Computed values

Task: estimate the DFT (r2SCAN) result for V₃MnGa₂C₂ (#156).
Answer: theoretical bandgap energy 0.0 eV

Q: What does DFT (r2SCAN) give for AgCuIn₂Te₄ (#121)?
A: The median optical transition energy is 3.158 eV.

Q: What does DFT-PBEsol give for MnFeHfSi2 (I-4m2)?
A: The incompressibility is 191 GPa.

Q: What does DFT-PBEsol give for SrNiS3 (P63/mmc)?
A: The electronic DOS in a window of about ±0.2 eV centered on the Fermi energy is 0.526 states/eV per atom.

Task: estimate the DFT-PBEsol result for Hf4Ti2SiGe3 (Amm2) (-1.2% uniaxial strain along [100]).
Answer: volume per atom 17 Å³ per atom

Q: What does DFT-PBEsol give for CaCoNiSi2 (P42/mmc)?
A: The c33 is 198.4 GPa, the c44 is 85.69 GPa, the isotropic Poisson ratio (VRH) is 0.268, the longitudinal wave speed c_L in a polycrystal is 6.531 km/s, the transverse acoustic velocity v_T in polycrystalline form is 3.679 km/s and the elastic Debye temperature θ_D is 497.9 K.

Q: What does HSE06+D3 give for FeO₄ (#121)?
A: The volume per atom is 16 Å³ per atom.

Q: What does HSE06+D3 give for In₄Ga₂Te₃Se₃ (#156) (-2.4% (0001) biaxial strain)?
A: The volume per atom is 30 Å³ per atom.

Q: What does DFT (r2SCAN) give for Nb₄CoPtAl₆ (#164) (-0.8% (0001) biaxial strain)?
A: The electronic DOS in a window of about ±0.4 eV centered on the Fermi energy is 0.548 states/eV per atom, the energy difference ΔE with respect to the unstrained lattice is 2.104 meV atom⁻¹ and the average in-plane stress (tensile positive) is -2.674 GPa.

Q: What does MACE-MPA-0 (machine-learned potential) give for Rh₄As₄Te₃Se (#146)?
A: The E_f is -0.5 eV atom⁻¹.

Task: estimate the DFT-PBEsol result for V₄TiC₅ (#166) (-1% (0001) biaxial strain).
Answer: volume per atom 9 Å³ per atom

Task: estimate the MACE-MPA-0 (machine-learned potential) result for Cs₂Ba₂PAs (#99).
Answer: volume per atom 44 Å³ per atom

Q: What does hybrid DFT (HSE06) give for HfZrS₃Te (#156)?
A: The theoretical bandgap energy is 0.0 eV.

Task: estimate the SevenNet-0 (machine-learned potential) result for CrRu₃Al₂ (#65) (remark: without LO-TO splitting).
Answer: highest-frequency Γ mode without LO–TO splitting 335 cm⁻¹

Q: What does PET-OMat-S (machine-learned potential) give for Rh₂RuAl₄ (#160) (-1% (0001) biaxial strain)?
A: The volume per atom is 15 Å³ per atom.

Task: estimate the PET-OMat-S (machine-learned potential) result for Ba₂LuGaAu₂Te₆ (#12).
Answer: G_Hill 13.55 GPa, Young's modulus (Voigt–Reuss–Hill average) 35.77 GPa, isotropic Poisson ratio (VRH) 0.320, longitudinal wave speed c_L in a polycrystal 2.630 km/s, transverse acoustic velocity v_T in polycrystalline form 1.353 km/s and elastic Debye temperature θ_D 143.0 K